Calculated properties

MgLaNi2P2 (space group P-3m1) / r2SCAN / V/N 16.0 Å^3/atom
distrontium stannate (space group P2_1/m) / MACE-MPA-0 (machine-learned potential) / V/N 18.5 Å^3/atom
delafossite CuYO2 (space group R-3m), +2% strain along the [11-20] axis, no transverse cell relaxation / r2SCAN / static dielectric constant ε0 10.8
ordered Mg0.4Cd0.4Zn0.2Te (space group R3m), strained +1.12% in shear between [0001] and [1-100] / PBEsol / lowest ω_opt(Γ) (< 0 if imaginary) 19.98 cm⁻¹
Pd5IrAs (space group P4/mmm) / PBEsol / magnetic moment per atom 0.18 μB per atom
Ti6P (space group P-31m) / HSE06 / calculated energy band gap 0.00 eV
PtSrTeO6 (space group P312) / PBEsol (remark: doubtful) / me* 2.25 m_e
Al2GaN2P (space group P3m1) / PBEsol / V/N 13.6 Å^3/atom